compound	symmetry	case	theory	remark	result
fluorinated monoclinic HfO2(-111), with 18.3 F per nm², after adding 3.1 HF per nm²	-	one impact of a neutral 25 eV Ar atom, incident along the normal, on a line that passes 1.60 Å from F 2.5 Å below the top and 0.76 Å from F 3.6 Å below the top, slab at 0 K	r2SCAN+rVV10 on r2SCAN geometries	not checked against measurements; one trajectory, not a mean; too near zero to tell its sign	lasting energy change (of the relaxed slab and whatever left it, at rest, over the untouched slab and the free projectile) 0.10 eV
second transition state in the aqueous cleavage of the Si-Sb bond of Si(OH)3-SbH2 (a cluster model of antimony-doped silicon) by OH⁻	-	3 further explicit waters, etchant at 1 mol/L, associative path; at this point: Si-Sb breaks	B3LYP-D4/C-PCM	-	Si-Sb distance (bond to the leaving group) 3.124 Å; magnitude of the imaginary frequency 105 cm-1
La<sub>2</sub>Si<sub>2</sub>O<sub>7</sub> (amorphous)	-	reaction La-O + NH3 → La-NH2 + H-O of one molecule with one La-O bond, attack on the La of an LaO7 unit at one 2.36 Å bond chosen for a low saddle point, leaving O shared by 3 La at 109° and 110° to that bond	transition-state theory on r2SCAN+rVV10	not checked against measurements; a learned potential made the glass; other bonds change too; the search is unsure in glasses with a metal; the attacked bond doesn't fully break; no tunnelling or back reaction	log10 of the rate constant in s⁻¹ (once the molecule is beside the bond, 400 °C) 12.1; log10 of the rate per bond in s⁻¹ (in equilibrium with the gas at 1 bar, 400 °C) 3.2; log10 of the rate constant in s⁻¹ (once the molecule is beside the bond, 900 °C) 12.6; log10 of the rate per bond in s⁻¹ (in equilibrium with the gas at 1 bar, 900 °C) 4.1
HfZrO4	Pc	W on Hf's site next to a vacancy of O, polar orthorhombic phase, Hf and Zr in alternate (001) planes, charge +3, spin 1/2, on the O site with 2 Hf and 2 Zr at a mean 2.19 Å, about C1 symmetry, nucleus: Zr with 7 O at 2.03 to 2.32 Å, 3.4 Å from the atom with the most spin	r2SCAN on HSE06 geometries	-	net spin on the atom (in its Voronoi cell) 0.012 electrons
molecule of O<sub>2</sub> occupying an interstice in an amorphous oxide of Ga and Zn in the atomic ratio 1:2	-	-	r2SCAN	a learned potential made the glass; not checked against measurements, and a related check on crystals missed	standard deviation over sites beside voids of the transition level (0/-2) 0.10 eV; standard deviation over sites beside voids of the transition level (0/-1) 0.19 eV; standard deviation over sites beside voids of the transition level (-1/-2) 0.10 eV
bilayer of HfSSe (S-Hf-Se from the bottom) on GaSe sliding from AbbA BcA to AbbA CaB stacking	-	atomic planes listed from the bottom, A/B/C for anions, layers strained to share one in-plane unit cell	optB86b-vdW	not checked against measurements	lattice constant 3.720 Å; change in the electrostatic potential step (vacuum above minus below) 43.2 mV; switchable 2D polarization (half the magnitude of the change in the vertical dipole per area) 0.191 pC/m
the reaction ScCp2Cl(g) + 8/3 SiH3Cl(g) → ScSi(s) + 1/6 SiCl4(g) + 2 CpH(g) + 3/2 SiCl2(g) + 3 H2(g)	-	-	r2SCAN+rVV10//rev-vdW-DF2	this method missed its lab check, putting depositions too far uphill	electronic reaction energy 4.40 eV; reaction free energy with each gas at 1 bar (200 °C) 2.46 eV; reaction free energy with each gas at 1 bar (300 °C) 2.09 eV; reaction free energy with each gas at 1 bar (400 °C) 1.71 eV
Si dangling bond (backed by three N) with added Cl near the interface of SiO2 on Si3N4 (model 2)	-	2.3 Å deep in a-Si<sub>3</sub>N<sub>4</sub>, measured from interface 1	HISS	one site in one model; the site was built around H, so may be tight; a lower structure may be missing; not checked against measurements	binding energy (positive if bound) relative to a free Cl atom (charge 0 before and after) 4.30 eV; binding energy (positive if bound) relative to a free Cl atom (Fermi level at the VBM of amorphous Si3N4) 2.48 eV; binding energy (positive if bound) relative to a free Cl atom (Fermi level at mid-gap of amorphous Si3N4) 4.30 eV; binding energy (positive if bound) relative to a free Cl atom (Fermi level at the CBM of amorphous Si3N4) 2.36 eV
bare AlN(10-10) surface	-	ordered monolayer of the carboxylic acid C7HF5O2 (R-COOH → RCOO* + H*, R = pentafluorophenyl, H* on a surface anion), 3.24 × 10¹⁴ molecules/cm², 2 per cell	rev-vdW-DF2	this kind of calculation missed its lab check	monolayer thickness (from the uncoated surface's top atom to the molecules', not counting H) 7.0 Å
the reaction AlClI* → AlI* + Cl* on Al-terminated NiAl(100)	-	-	rev-vdW-DF2	this method missed its lab check	activation barrier from the adsorbed reactant 0.24 eV
antipolar orthorhombic ZrO<sub>2</sub> (Pbca) with 3.12% N substitution on the anion sublattice and 1.56% compensating vacancies on the O sublattice	-	pseudomorphic to the polar phase's (111) plane biaxially strained by -2%, adopting its own minimum-energy orientation, Zr<sub>32</sub>O<sub>61</sub>N<sub>2</sub> cell	r2SCAN+rVV10	-	volume per cation site 33.13 Å³; mean in-plane stress (positive if tensile) -7.5 GPa
copper (Cu)	Fm-3m	pair of substitutional manganese (replacing copper) and interstitial boron atoms, supercell size: 108 sites	r2SCAN	not checked against measurements; the lone B has another site of nearly the same energy	binding energy (of the most stable configuration found, positive if they attract) -0.009 eV
BP (F-43m) with 6.25% of the P atoms replaced by Ge (2.7×10²¹ cm⁻³)	-	periodic dopants in the neutral charge state, lattice vectors of the r2SCAN-relaxed undoped host, spin-orbit effects omitted	HSE06 on r2SCAN geometries	this method missed its lab check	optical effective mass of the holes 0.443 m_e; unscreened plasma energy 2.89 eV
bixbyite indium sesquioxide	Ia-3	Cd<sub>In</sub> center, charge +1, spin 1, on the In site with 6 O at a mean 2.19 Å, about C2 symmetry, nucleus: O with 1 Cd at 2.15 Å and 3 In at 2.18 to 2.21 Å, 2.84 Å from the atom with the most spin, mean of 2 alike	PBEsol on HSE06 geometries	a lower, rearranged state exists	isotropic ¹⁷O hyperfine coupling a -5.26 MHz; axial ¹⁷O hyperfine coupling b (A∥ = a + 2b) -11.2 MHz; quadrupole coupling eQVzz/h of ¹⁷O -2.85 MHz; net spin on the atom (in its Voronoi cell) 0.143 electrons
germanium (Ge)	-	As<sub>Ge</sub>-V<sub>Ge</sub> associate, net spin moment: 1 μB for charge -2, 0 μB for charge -3	DD-r2SCAN	less sure for a partly filled level; depends on the cell's size; from an extrapolated curve; such barriers missed their lab check, and real ones can be far lower	classical capture barrier from the configuration-coordinate curves (hole capture at charge -3) 1.99 eV
amorphous In-Ga-Zn oxide (In:Ga:Zn = 2:3:1)	-	Zn atom (bonded to 4 O; 2.80 Å from the defect) at an O vacancy (charge 0; the missing O was bonded to 1 In, 2 Ga and 1 Zn; nearest metals In at 1.6 Å, Ga at 1.7 Å, Ga at 2.3 Å, Zn at 2.8 Å and Ga at 3.4 Å)	r2SCAN	such values missed their lab check; a learned potential made the glass	quadrupole coupling C_Q of ⁶⁷Zn 39.1 MHz; field-gradient asymmetry η 0.52
Al(CH3CH(CH2)CH3)2(iPr-amd) adsorbed on Al/Cu-terminated θ-CuAl2(101)	-	iPr-amd: N,N'-diisopropylacetamidinate	r2SCAN+rVV10//rev-vdW-DF2	the same calculation in rev-vdW-DF2 missed its lab check	adsorption energy (negative if bound) -1.27 eV; formation energy (against Al(s), CH4(g), NH3(g) and H2(g)) 10.74 eV
SiH<sub>4</sub>* → SiH<sub>3</sub>* + H* on Mo(321) already carrying 5.4 × 10¹⁴ Si adatoms/cm²	-	supercell area of 1.11 nm²	harmonic transition-state theory on RPBE//rev-vdW-DF2	an adsorbed state may be short-lived	log10 of the backward rate constant in s⁻¹ (300 °C, per site at unit coverages) 5.7
Sc<sub>2</sub>O<sub>3</sub> (amorphous)	-	one N2 molecule, at one cell's bottleneck, in a ring of 5 Sc and 5 O atoms, centred 1.63 Å from the nearest atom of the undisturbed glass, closest contact N to O 2.22 Å, at the transition state	r2SCAN+rVV10	a learned potential made the glass; bonds of the glass change; for the intact gas, which may also react with the glass; a lower path may be missing	Bader charge of the molecule -0.28 e; bond length in the molecule 1.133 Å; largest displacement of an atom of the glass 0.97 Å; strain energy of the glass 2.76 eV; strain energy that stays once the gas is removed 0.37 eV
ruthenium monosilicide (RuSi)	Pm-3m	vacancy-mediated migration of W, occupying the Si lattice site, associated with a missing Si atom	RPBE on r2SCAN geometries	not checked against measurements; an upper bound; activation energies built on it missed their lab check	migration barrier (in all three dimensions) 3.47 eV; top of the highest hop in which the guest moves (above the lowest guest-vacancy pair) 2.57 eV
amorphous In-Ga-Zn-O (In:Ga:Zn = 1:1:4)	-	Zn atom (bonded to 5 O; to 4 O without the defect; 3.79 Å from the defect) at an O vacancy with one H 4.2 Å away (charge -1; as H on metal; the missing O was bonded to 1 In and 3 Zn; the metals nearest to the vacant site are Ga at 1.5 Å, In at 1.8 Å, Zn at 2.5 Å, Zn at 2.6 Å and Zn at 3.3 Å)	r2SCAN	not checked against measurements; a learned potential made the glass; metals trap two of the electrons, and in HSE06 such forms are almost never as stable as charge +1; without the cell's charged background, about 0.2 eV higher per unit of positive charge; with the core hole its sign may differ	initial-state Zn 1s binding-energy shift (relative to its element's mean in the defect-free film) 0.34 eV; initial-state Zn 1s binding-energy shift (relative to the same atom without the defect) -0.05 eV
the reaction Ni(CH3)Cl* → NiCl* + CH3* on Ni(111)	-	-	rev-vdW-DF2	this method missed its lab check	activation barrier from the adsorbed reactant 0.44 eV
α-quartz SiO2(0001) with 9.7 geminal silanols per nm²	-	band of the antisymmetric Si-O stretch of OH bonded to Si (mixed with the bend of OH bonded to Si; 2 modes per cell) at the reacting site before the step O-H* + HfCl4 → O-HfCl3* + HCl, 1.4 nm² cell	r2SCAN+rVV10	not checked against measurements	infrared intensity (per cell, field normal to the surface) 2.7 km/mol
In-Zn-O in the amorphous phase (In:Zn at. ratio 1:5)	-	O atom (of a hydroxyl; neighbours Zn at 1.99 Å (which has 4 O), Zn at 2.04 Å (4 O), Zn at 2.16 Å (5 O); H at 1.024 Å; 1.02 Å from the defect) at interstitial H (charge +1; as a hydroxyl; nearest metals Zn at 2.2 Å, Zn at 2.4 Å, Zn at 2.5 Å, Zn at 2.6 Å and Zn at 3.0 Å)	LAK ΔSCF on r2SCAN geometries	a learned potential made the glass; includes a lasting rearrangement of the glass; without the cell's charged background, about 0.2 eV higher per unit of positive charge	core-level O 1s binding-energy shift (relative to its element's mean in the defect-free film) 1.34 eV